DFT results

K2 Pb1 Se4 Zr1 (space group P2/m), potassium-site rubidium (site 1 of 2), 1-in-8 replacement | DFT (r2SCAN) | lattice parameter a: 7.477 Å | unit cell dimension b: 4.139 Å | unit-cell edge length c: 7.901 Å | ⟨d⟩ from the doped site to its 6 NNs: 3.463 Å | ΔV<sub>atom</sub>/V<sub>atom</sub>: 0.633 %
ScAgSn (space group P63mc), Sb substituting for Sn, 1 in 12 | DFT (r2SCAN) | lattice parameter a: 4.597 Å | unit-cell edge length c: 7.047 Å | ⟨d⟩ from the doped site to its 10 NNs: 3.042 Å | ΔV<sub>atom</sub>/V<sub>atom</sub>: -0.034 %
Mg4FeRh5 (space group P4/mmm), Pt substituting for Rh (site 2 of 3), 10% Pt | DFT (PBEsol) | lattice parameter a: 3.058 Å | unit-cell edge length c: 15.35 Å | ⟨d⟩ from the doped site to its 14 NNs: 2.821 Å | ΔV<sub>atom</sub>/V<sub>atom</sub>: 0.500 %
CaHfNi2 (space group P4/mmm), Cd substituting for Ca, 25% Cd | DFT (r2SCAN) | lattice parameter a: 3.202 Å | unit-cell edge length c: 6.723 Å | ⟨d⟩ from the doped site to its 14 NNs: 3.118 Å | ΔV<sub>atom</sub>/V<sub>atom</sub>: -3.470 %
Cu<sub>2</sub>CdSnTe<sub>4</sub> (space group I-42m), As<sub>Cd</sub> center, 1 in 4 | DFT (r2SCAN) | lattice parameter a: 6.278 Å | unit-cell edge length c: 12.35 Å | ⟨d⟩ from the doped site to its 4 NNs: 2.832 Å | ΔV<sub>atom</sub>/V<sub>atom</sub>: 0.542 %
chalcopyrite copper aluminium ditelluride, W<sub>Cu</sub> center, 1 in 8 | DFT (r2SCAN) | lattice parameter a: 6.067 Å | unit-cell edge length c: 12.05 Å | ⟨d⟩ from the doped site to its 4 NNs: 2.619 Å | ΔV<sub>atom</sub>/V<sub>atom</sub>: 1.193 %
BaNb4O6 (space group P4/mmm), Sn substituting for Nb (5-fold site), 1 in 16 | DFT (r2SCAN) | lattice parameter a: 4.207 Å | unit-cell edge length c: 8.198 Å | ⟨d⟩ from the doped site to its 5 NNs: 2.152 Å | ΔV<sub>atom</sub>/V<sub>atom</sub>: 0.518 %
Ti7GaN2 (space group Fm-3m), O substituting for N, 1 in 8 | DFT (r2SCAN) | lattice parameter a: 8.252 Å | ⟨d⟩ from the doped site to its 6 NNs: 2.074 Å | ΔV<sub>atom</sub>/V<sub>atom</sub>: -0.114 %